{"formula": "nickel orthotellurate (Ni3TeO6)", "sg": "Ia-3", "xc": "r²SCAN+U", "density [g/cm³]": 6.16, "energy above competing phases [meV/atom]": 34}
{"formula": "Bi3ScS6", "sg": "P2_1/c", "case": "(010)-oriented surface, slab: large", "xc": "the study of adsorption in HSE06+D4 (starting from r²SCAN+rVV10's structures)", "adsorption energy of H by HSE06+D4 [eV]": 0.21}